Q: What does v2-sregTM give for a neutral W vacancy (site 1 of 2) in VW3Cr2B4 (space group C2) (30-atom cell)?
A: The mean density of states in a window of roughly ±0.4 eV centred on EF is 0.453 states/eV per atom.

Q: What does r2SCAN+D3(BJ) give for a neutral vacant sulfur site (site 3 of 4) in WVS2Se2 (space group P3m1) (36-atom supercell, elemental reference states)?
A: The formation enthalpy is 1.90 eV.

Q: What does PET-OMat-S (machine-learned potential) give for the (110) RuIr4Co3 surface (space group P4/mmm) (3.7 Å slab)?
A: The surface energy σ is 2.80 J/m2.

Task: estimate the HSE06 result for the (101) TiAu4 surface (space group I4/m) (16.9 Å slab).
Answer: mean density of states in a window of roughly ±0.2 eV centred on EF 0.315 states/eV per atom

Q: What does rev-vdW-DF2 give for BiSb3S2Se2Te2 (space group Pm) (remark: doubtful: the cell and its end members may not have kept one structure)?
A: The ΔE_mix vs. P21/m Sb2SSeTe and P21/m Bi2SSeTe is 6.993 meV per atom.

Task: estimate the DD-r2SCANH result for a phosphorus substitutional on oxygen in AsOF (space group P2_1/c) (12.5% P-doped) (remark: doubtful).
Answer: calculated widest DOS gap near the Fermi level EF 3.999 eV

Task: estimate the HSE06 result for Cs4BeAs2 (space group R-3m).
Answer: volume per atom 43.7 A^3/atom

Task: estimate the GGA-PBEsol result for a neutral B vacancy (next to 3 As and 1 Sb) in B6P2AsSb3 (space group P3m1) (48-atom cell) (remark: doubtful).
Answer: total magnetic moment per cell 0.173 Bohr magnetons and largest atomic spin magnetic moment 0.011 Bohr magnetons

Task: estimate the r2SCAN+SOC result for a neutral germanium antisite on the rhodium site (site 3 of 3) in Sr2Rh5Ge4 (space group Fmmm) (33-atom supercell, elemental reference states) (remark: doubtful: it includes the strain energy of another functional's geometry).
Answer: formation enthalpy 2.37 eV

Task: estimate the r²SCAN result for a lithium substitutional on gold in fluorite-type AuIn2 (1 out of 8).
Answer: a-axis lattice constant 6.559 angstrom, average bond length at the dopant site (8 nearest neighbors) 2.792 angstrom and atomic volume change ΔΩ/Ω0 -0.332 %

Q: What does GGA-PBEsol give for V3Sn (space group P4/mmm)?
A: The mean density of states in a window of roughly ±0.4 eV centred on EF is 0.944 states/eV per atom.

Task: estimate the r2SCAN+D3(BJ)-ATM result for a neutral vacant arsenic site (next to 3 Ga and 1 In) in In5Ga2P5As2 (space group Cm) (42-atom supercell, elemental reference states) (remark: doubtful: it includes the strain energy of another functional's geometry).
Answer: formation enthalpy 3.51 eV